When the (11-20) facet of C4 Mo1 Si3 (#156) (4.7 Å thick layer) is calculated with PBE, the average distance from each atom to its closest neighbor is 1.843 Å, the film thickness measured between the outermost atomic centers is 3.316 Å and the closest atom–atom distance is 1.774 Å.
We ran PBE on the (0 1 0) facet of Hf1 N3 Ti1 Zr1 (#44) (6.7 Å thick layer) and found that its average distance from each atom to its closest neighbor is 2.162 Å, its film thickness measured between the outermost atomic centers is 4.654 Å and its closest atom–atom distance is 2.040 Å.
We ran rev-vdW-DF2 on a free-standing 2D crystal of r-boron nitride (number of layers: 5) and found that its average distance from each atom to its closest neighbor is 1.449 Å, its thickness d from the bottommost to the topmost atom is 13.06 Å and its avg. interlayer spacing is 3.264 Å.
We ran PBE on the (110) surface of InBi (F-43m) (4.8 Å film) and found that its average distance from each atom to its closest neighbor is 2.931 Å, its film thickness measured between the outermost atomic centers is 3.116 Å and its closest atom–atom distance is 2.931 Å.
When the (11-20) facet of NiAs-type chromium monoantimonide (7.9 Å thick layer) is calculated with PBEsol, the average distance from each atom to its closest neighbor is 2.652 Å, the film thickness measured between the outermost atomic centers is 6.114 Å and the closest atom–atom distance is 2.649 Å.
We ran PBE on the (11-20) facet of C1 Hf1 W1 (#156) (7.8 Å thick layer) and found that its average distance from each atom to its closest neighbor is 2.115 Å, its film thickness measured between the outermost atomic centers is 6.332 Å and its closest atom–atom distance is 2.005 Å.
When the (010) surface of SrScSn2Si2 (Amm2) (8.5 Å film) is calculated with PBEsol, the average distance from each atom to its closest neighbor is 2.831 Å, the film thickness measured between the outermost atomic centers is 6.928 Å and the closest atom–atom distance is 2.733 Å.
When the (100) surface of NaFeAs (P4/nmm) (9.8 Å film) is calculated with PBE (remark: doubtful), the average distance from each atom to its closest neighbor is 2.529 Å, the film thickness measured between the outermost atomic centers is 8.741 Å and the closest atom–atom distance is 2.285 Å.
We ran PBEsol on the (0 1 0) facet of Al1 N4 P1 Sc2 Y2 (#44) (9.1 Å thick layer) and found that its average distance from each atom to its closest neighbor is 2.174 Å, its film thickness measured between the outermost atomic centers is 7.725 Å and its closest atom–atom distance is 1.959 Å.
When the (11-20) facet of C2 Si1 W1 (#160) (4.7 Å thick layer) is calculated with PBE, the average distance from each atom to its closest neighbor is 1.876 Å, the film thickness measured between the outermost atomic centers is 3.287 Å and the closest atom–atom distance is 1.808 Å.
We ran PBEsol on the (1 0 1) facet of Cs1 Mn2 P2 (#139) (10.9 Å thick layer) and found that its average distance from each atom to its closest neighbor is 2.472 Å, its film thickness measured between the outermost atomic centers is 9.637 Å and its closest atom–atom distance is 2.190 Å.
We ran PBEsol on the (1 0 0) facet of As3 Ga1 In2 (#119) (8.4 Å thick layer) and found that its average distance from each atom to its closest neighbor is 2.539 Å, its film thickness measured between the outermost atomic centers is 6.925 Å and its closest atom–atom distance is 2.435 Å.
We ran PBE on the (111) surface of cubic BaF2 (Fm-3m) (7.2 Å film) and found that its average distance from each atom to its closest neighbor is 2.656 Å, its film thickness measured between the outermost atomic centers is 5.217 Å and its closest atom–atom distance is 2.639 Å.
When the (11-20) facet of Al1 Ga1 N1 P1 (#156) (7.0 Å thick layer) is calculated with PBEsol, the average distance from each atom to its closest neighbor is 2.019 Å, the film thickness measured between the outermost atomic centers is 6.397 Å and the closest atom–atom distance is 1.801 Å.
We ran PBE+D3(BJ) on a sheet of VSe2 (P-3m1) (4 layers) (remark: not the ground state) and found that its average distance from each atom to its closest neighbor is 2.473 Å, its thickness d from the bottommost to the topmost atom is 21.16 Å and its avg. interlayer spacing is 5.994 Å.
When a sheet of W4S5Se3 (Cm) (1 layer) is calculated with PBE+D3(BJ), the average distance from each atom to its closest neighbor is 2.440 Å, the thickness d from the bottommost to the topmost atom is 3.308 Å, the a is 5.548 Å and the b-axis lattice constant is 6.406 Å.
We ran PBE on the (1 1 0) facet of Mo (molybdenum) (6.7 Å thick layer) and found that its average distance from each atom to its closest neighbor is 2.670 Å, its film thickness measured between the outermost atomic centers is 4.306 Å and its closest atom–atom distance is 2.670 Å.
We ran PBEsol on the (10-10) facet of C3 Hf2 Ti1 (#164) (8.3 Å thick layer) and found that its average distance from each atom to its closest neighbor is 2.123 Å, its film thickness measured between the outermost atomic centers is 7.065 Å and its closest atom–atom distance is 2.024 Å.
We ran PBEsol on the (11-20) facet of Hg1 Mg1 S3 Zn1 (#156) (6.0 Å thick layer) and found that its average distance from each atom to its closest neighbor is 2.353 Å, its film thickness measured between the outermost atomic centers is 4.574 Å and its closest atom–atom distance is 2.243 Å.
We ran PBEsol on a (010) film of CdHg2Te3 (about 14 Å thick ({110} on the underlying cubic axes), with Se for the outermost Te) and found that its average distance from each atom to its closest neighbor is 2.711 Å, its thickness d from the bottommost to the topmost atom is 11.40 Å and its nearest-neighbour separation between a substitutional atom and the host film is 2.618 Å.
We ran PBEsol on the (1 0 0) facet of C1 Si5 (#44) (7.1 Å thick layer) and found that its average distance from each atom to its closest neighbor is 2.005 Å, its film thickness measured between the outermost atomic centers is 5.885 Å and its closest atom–atom distance is 1.801 Å.
When the (10-10) facet of Mn1 Ni1 Te2 (#164) (14.1 Å thick layer) is calculated with PBE, the average distance from each atom to its closest neighbor is 2.668 Å, the film thickness measured between the outermost atomic centers is 12.97 Å and the closest atom–atom distance is 2.593 Å.
When the (11-20) facet of C1 Ge2 Sn3 (#156) (6.1 Å thick layer) is calculated with PBEsol, the average distance from each atom to its closest neighbor is 2.372 Å, the film thickness measured between the outermost atomic centers is 5.200 Å and the closest atom–atom distance is 1.457 Å.
We ran PBEsol on the (0 1 0) facet of ordered MoGe0.5Si1.5 (#38) (6.8 Å thick layer) and found that its average distance from each atom to its closest neighbor is 2.556 Å, its film thickness measured between the outermost atomic centers is 4.851 Å and its closest atom–atom distance is 2.482 Å.